First-principles data

With DFT-r2SCAN, we obtain for TlPd3Fe in Cmmm, no. 65 (remark: the magnetic order is undecided) a net magnetic moment of 0.78 μB/atom.
With r2SCAN+U, we obtain for CoCs2Te3O12 in R-3m, no. 166 a net magnetic moment of 0.00 μB/atom.
Calculations on Ga2IrNiTh in P4/nmm, no. 129 with DFT-r2SCAN yield a net magnetic moment of 0.00 μB/atom.
Calculations on LaK2Sb4O12Cl in R-3, no. 148 with r2SCAN+rVV10 yield a net magnetic moment of 0.00 μB/atom.
With DFT-r2SCAN, we obtain for Co2FeTa in P4/mmm, no. 123 a net magnetic moment of 1.64 μB/atom.
With DFT-r2SCAN, we obtain for Si3O3N2 in Ima2, no. 46 a net magnetic moment of 0.00 μB/atom.
With r2SCAN+U, we obtain for V2MgPbO8 in C2/m, no. 12 a net magnetic moment of 0.00 μB/atom.
With DFT-r2SCAN, we obtain for FeMnAs in F-43m, no. 216 a net magnetic moment of 0.67 μB/atom.
With DFT-r2SCAN, we obtain for Ta4RuTe4 in Ibam, no. 72 (remark: the magnetic order is undecided) a net magnetic moment of 0.04 μB/atom.
With r2SCAN+U, we obtain for Ti4BaO6 in P4/mmm, no. 123 a net magnetic moment of 0.00 μB/atom.
Calculations on TaHf5Rb2N9 in Cm, no. 8 with DFT-r2SCAN yield a net magnetic moment of 0.00 μB/atom.
Calculations on IrSrSb in Pnma, no. 62 with r2SCAN+rVV10 yield a net magnetic moment of 0.00 μB/atom.
Calculations on Pd2O3 in Cmmm with DFT-r2SCAN yield a net magnetic moment of 0.01 μB/atom.
Calculations on HfYKS4 in Pmma, no. 51 with DFT-r2SCAN yield a net magnetic moment of 0.00 μB/atom.
With DFT-r2SCAN, we obtain for CuBaSi in Pnma, no. 62 a net magnetic moment of 0.00 μB/atom.
With DFT-r2SCAN, we obtain for AgAlF6 in R-3 a net magnetic moment of 0.25 μB/atom.
With DFT-r2SCAN, we obtain for InScF4 in Cmcm, no. 63 a net magnetic moment of 0.00 μB/atom.
Calculations on Hf5Te6 in P-3m1, no. 164 with r2SCAN+rVV10 (remark: the magnetic order is undecided) yield a net magnetic moment of 0.10 μB/atom.
Calculations on NbMoNi3Si in P63mc with DFT-r2SCAN yield a net magnetic moment of 0.39 μB/atom.
Calculations on SrSnTe2 in P-3m1 with r2SCANh yield a net magnetic moment of 0.00 μB/atom.
With DFT-r2SCAN, we obtain for Mo3CsAs3 in P6_3/m, no. 176 (remark: the magnetic order is undecided) a net magnetic moment of 0.08 μB/atom.
With DFT-r2SCAN, we obtain for Zn2Ge3O8 in P-3, no. 147 a net magnetic moment of 0.00 μB/atom.
With r2SCANh, we obtain for CaZnMoO5 in C2/m a net magnetic moment of 0.00 μB/atom.
Calculations on Re2CrCa2O12 in C2/c, no. 15 with DFT-r2SCAN yield a net magnetic moment of 0.00 μB/atom.
With DFT-r2SCAN, we obtain for NbTaO5 in Pnma, no. 62 a net magnetic moment of 0.00 μB/atom.
Calculations on 3R-GaAgO2 with r2SCAN+rVV10 yield a net magnetic moment of 0.00 μB/atom.
With DFT-r2SCAN, we obtain for GaCuGdGe24Si32P5 in P1, no. 1 (remark: the magnetic order is undecided) a net magnetic moment of 0.11 μB/atom.
With r2SCANh, we obtain for InAg23BAs7S32 in P1, no. 1 a net magnetic moment of 0.00 μB/atom.
Calculations on Ba6Sr20MgO26 in I4mm with DFT-r2SCAN yield a net magnetic moment of 0.00 μB/atom.
With DFT-r2SCAN, we obtain for Ta2MgSrBa2O9 in P3m1, no. 156 a net magnetic moment of 0.00 μB/atom.
Calculations on Y3ScO8 in C2/m, no. 12 with r2SCAN+rVV10 yield a net magnetic moment of 0.00 μB/atom.
With r2SCAN+rVV10, we obtain for CuInSe2 in C2/c a net magnetic moment of 0.00 μB/atom.